Computed values

r²SCAN+rVV10 predicts that rhombohedral SnGe$_{2}$Sb$_{2}$Te$_{6}$ [R3m] (remark: doubtful: the average over energy may be far from the value at the Fermi level itself, and can even change the other way) has a density of states within about 0.4 eV of the Fermi level of 0.201 states/eV per atom. PBE+D3(BJ) predicts that Al3B5As8 [P3m1] has a density of states within about 0.4 eV of the Fermi level of 0.327 states/eV per atom. DFT-r2SCAN gives EuPb3 [P4/mmm] (+3.6% shear strain between [110] and [001]) a density of states within about 0.4 eV of the Fermi level of 0.785 states/eV per atom, a largest spin moment on one atom of 6.532 μB, an energy relative to the unstrained cell of 2.917 meV/atom and a shear stress of 0.892 GPa. r²SCAN+rVV10 gives HfZr2NbSe8 [R3m] (at 4 GPa) a density of states within about 0.4 eV of the Fermi level of 0.374 states/eV per atom. DFT-PBEsol gives orthorhombic titanium vanadium niobium oxide (TiV$_{2}$NbO$_{8}$) [Cmmm] a density of states within about 0.4 eV of the Fermi level of 0.449 states/eV per atom, a spin polarisation near the Fermi level of 84.98 % and a largest spin moment on one atom of 1.294 μB. GFN1-xTB (tight binding) predicts that Si2CGe [P3m1] (-2.25% uniaxial strain along [0001], other dimensions held) has a density of states within about 0.4 eV of the Fermi level of 0.091 states/eV per atom, an energy relative to the unstrained cell of 7.102 meV/atom and a uniaxial stress, positive in tension of -6.332 GPa. DFT-PBE predicts that orthorhombic molybdenum platinum silicide (MoPt$_{2}$Si$_{3}$) [Pmc2$_{1}$] has a density of states within about 0.4 eV of the Fermi level of 0.227 states/eV per atom. DFT-PBEsol predicts that Hf5TiN6 [P4/mmm] (-1% uniaxial strain along [100]) has a density of states within about 0.4 eV of the Fermi level of 0.329 states/eV per atom, an energy relative to the unstrained cell of 1.291 meV/atom and a uniaxial stress, positive in tension of -3.865 GPa. DFT (LDA) gives W3Zr4MoSi8 [Pm] a density of states within about 0.4 eV of the Fermi level of 0.565 states/eV per atom. DFT-PBE predicts that orthorhombic intermetallic V$_{12}$AlSn$_{3}$ [Pmmm] (at 5 GPa) (remark: doubtful) has a density of states within about 0.4 eV of the Fermi level of 1.253 states/eV per atom. rev-vdW-DF2 gives trigonal Ti$_{3}$WSe$_{2}$Te$_{6}$ [P3m1] a density of states within about 0.4 eV of the Fermi level of 0.617 states/eV per atom. DFT-r2SCAN gives trigonal PtTiSe$_{2}$Te$_{2}$ [P3m1] (biaxially strained by +1.5% in the (0001) plane) (remark: doubtful: the average over energy may be far from the value at the Fermi level itself, and can even change the other way) a density of states within about 0.4 eV of the Fermi level of 0.346 states/eV per atom. DFT-r2SCAN gives hexagonal Ti$_{3}$B$_{2}$Si [P6$_{3}$/mmc] (biaxially strained by -0.8% in the (0001) plane) a density of states within about 0.4 eV of the Fermi level of 0.512 states/eV per atom. vdW-DF-C09 gives orthorhombic intermetallic Ti$_{3}$TaAl$_{8}$ [Imm2] (biaxially strained by +1% in the (010) plane) a density of states within about 0.4 eV of the Fermi level of 0.475 states/eV per atom. DFT-r2SCAN predicts that monoclinic Ni$_{6}$Pt$_{2}$GeSi$_{7}$ [Pm] (-3% biaxial strain in (001), no Poisson relaxation) has a density of states within about 0.4 eV of the Fermi level of 0.277 states/eV per atom, an energy relative to the unstrained cell of 33.72 meV/atom and a mean in-plane stress, positive in tension of -15.02 GPa. PBE+D3(BJ) predicts that trigonal C$_{5}$Si$_{7}$ [P3m1] has a density of states within about 0.4 eV of the Fermi level of 0.179 states/eV per atom. DFT-PBEsol predicts that trigonal GaIn$_{5}$N$_{5}$Sb [P3m1] has a density of states within about 0.4 eV of the Fermi level of 0.145 states/eV per atom. DFT (LDA) gives orthorhombic cobalt palladium silicide (Co$_{3}$PdSi$_{8}$) [Pmmm] a density of states within about 0.4 eV of the Fermi level of 0.288 states/eV per atom. DFT-PBEsol predicts that cubic zinc manganese selenide (ZnMn$_{2}$Se$_{4}$) [Fd$\bar{3}$m] (-1.5% biaxial strain in (001), no Poisson relaxation) has a density of states within about 0.4 eV of the Fermi level of 0.612 states/eV per atom, a spin polarisation near the Fermi level of 2.92 %, a largest spin moment on one atom of 3.365 μB, an energy relative to the unstrained cell of 3.126 meV/atom and a mean in-plane stress, positive in tension of -1.653 GPa. DFT-r2SCAN gives HgS [P3121] (remark: doubtful) a density of states within about 0.4 eV of the Fermi level of 0.250 states/eV per atom. DFT-PBEsol predicts that trigonal vanadium hafnium tantalum carbide (VHfTaC$_{3}$) [P3m1] has a density of states within about 0.4 eV of the Fermi level of 0.338 states/eV per atom. LAK predicts that monoclinic tungsten cobalt nickel silicide (W$_{2}$CoNiSi$_{8}$) [P2/m] has a density of states within about 0.4 eV of the Fermi level of 0.254 states/eV per atom. DFT-PBEsol gives tetragonal In$_{8}$O$_{8}$STe$_{3}$ [P4/mmm] a density of states within about 0.4 eV of the Fermi level of 0.193 states/eV per atom. DFT-PBE predicts that Si11C [Pm] (+1% biaxial strain in the (001) plane) has a density of states within about 0.4 eV of the Fermi level of 0.065 states/eV per atom, an energy relative to the unstrained cell of 2.365 meV/atom and a mean in-plane stress, positive in tension of 2.071 GPa. DFT-PBEsol gives monoclinic hafnium zirconium silicide (HfZrSi$_{2}$) [P2$_{1}$/c] (uniaxial strain ε = +3% along [001]) a density of states within about 0.4 eV of the Fermi level of 0.292 states/eV per atom, an energy relative to the unstrained cell of 10.17 meV/atom and a uniaxial stress, positive in tension of 6.291 GPa. DFT-r2SCAN predicts that monoclinic intermetallic TaW$_{2}$Mo [C2/m] (C2/m chemical order, 67% hetero-pairs) (remark: doubtful) has a density of states within about 0.4 eV of the Fermi level of 0.408 states/eV per atom. DFT-PBE gives NbV4MoC6 [P-6m2] a density of states within about 0.4 eV of the Fermi level of 0.729 states/eV per atom, a spin polarisation near the Fermi level of -1.62 % and a largest spin moment on one atom of 0.465 μB. DFT-PBE predicts that tetragonal intermetallic MnFe$_{5}$Ni$_{6}$ [P4/mmm] (biaxially strained by -2% in the (001) plane) has a density of states within about 0.4 eV of the Fermi level of 0.868 states/eV per atom, a spin polarisation near the Fermi level of -6.57 % and a largest spin moment on one atom of 2.560 μB. DFT (LDA) predicts that TiMn4Al8 [I4/mmm] has a density of states within about 0.4 eV of the Fermi level of 0.778 states/eV per atom. DFT-PBE gives orthorhombic niobium tungsten selenide (NbWSe$_{5}$) [Pmn2$_{1}$] (at 2.5 GPa) a density of states within about 0.4 eV of the Fermi level of 0.366 states/eV per atom. DFT (LDA) predicts that LaCrGe3 [P63/mmc] (no spin) has a density of states within about 0.4 eV of the Fermi level of 0.659 states/eV per atom. vdW-DF-cx predicts that PbRuSe4 [Cmmm] has a density of states within about 0.4 eV of the Fermi level of 1.231 states/eV per atom and a largest spin moment on one atom of 0.001 μB.